DFT results

- AlCl4 (C2/m): r2SCAN+rVV10 mean on site force constant (Al) 175 N/m, mean on site force constant (Cl) 108 N/m
- Hf3O3N2 (#8): r2SCAN meta-GGA strongest Raman line 679 cm-1, strongest Raman line percent of area 15, strongest Raman line efficiency 160 ×10⁻⁹ per cm per sr, total Raman efficiency 1100 ×10⁻⁹ per cm per sr, mean electronic permittivity 5.04